Task: estimate the DFT (LDA) result for NaPtBi (P63/mmc).
Answer: calculated energy band gap 0.00 eV

Task: estimate the r²SCAN+rVV10 result for Mn3ZrS5 (#12).
Answer: calculated energy band gap 0.37 eV

Task: estimate the DFT-r2SCAN result for the (201) face of ordered LiMg0.5Zn0.5P (#115).
Answer: surface formation energy 0.71 J m⁻²

Task: estimate the DFT-r2SCAN result for Lu6MnCo9Si2 (#164).
Answer: modulus of rigidity (G) 61 GPa and elastic modulus 157 GPa

Task: estimate the DFT-r2SCAN result for VH (#66).
Answer: B0 118 GPa

Q: What does r²SCAN+rVV10 give for Pt3SnSe6 (#156) (spin polarisation off)?
A: The formation energy from the elements is -0.41 eV per atom.

Q: What does r²SCAN+rVV10 give for InBi (P42/mnm)?
A: The volumetric mass density is 6.72 g/cm³, the energy of cohesion is 2.56 eV per atom and the electronic DOS g(EF) is 0.011 per eV per atom.

Q: What does DFT-r2SCAN give for the (110) surface of YCoGe2 (Cmcm) (no spin)?
A: The surface formation energy is 1.29 J m⁻².

Task: estimate the r²SCAN+U result for CoMn2O5 (#4).
Answer: volumetric mass density 5.07 g/cm³ and energy relative to the most stable decomposition products 61 meV per atom

Q: What does DFT-r2SCAN give for Hf2VN4 (#2)?
A: The formation energy from the elements is -1.53 eV per atom.

Task: estimate the DFT-r2SCAN result for Ba5Ta2W2O13 (#63).
Answer: volumetric mass density 8.52 g/cm³, energy relative to the most stable decomposition products 122 meV per atom and energy of cohesion 6.48 eV per atom

Q: What does r²SCAN+rVV10 give for FePdSnGeS4 (#2) (spin polarisation off)?
A: The average volume per atom is 18.6 Å³/atom.